Computed values

compound, space group, functional, volume [Å3/atom]
Ba2ZnH6, Fm-3m, DFT (r2SCAN), 14
ordered Mg0.5Hg0.5Te, "P3m1, No. 156", r2SCAN+rVV10, 31